Crystal & Case & Method & Remark & Result \\
\hline
reaction H2* → 2 H* on Al-terminated RuAl(100) precovered with 7.4 CH3 per nm² & in-plane cell area 1.07 nm² & optB88-vdW//rev-vdW-DF2 & the same calculation in rev-vdW-DF2 missed its lab check on clean surfaces' barriers; a stray imaginary mode, so a lower structure may lie near & activation barrier relative to the adsorbed reactant 1.05 eV \\
the reaction CH3OH* → CH3* + OH* on Mo(321) precovered with 1.8 acac per nm² & 1.67 nm² cell, acac: acetylacetonate & r2SCAN+rVV10//rev-vdW-DF2 & the same calculation in rev-vdW-DF2 missed its lab check on clean surfaces' barriers; the layer has a lower arrangement that the search missed; the program warned about an electronic state & activation barrier relative to the adsorbed reactant 0.82 eV; E$_{TS}$ − E(separately adsorbed products) 3.29 eV \\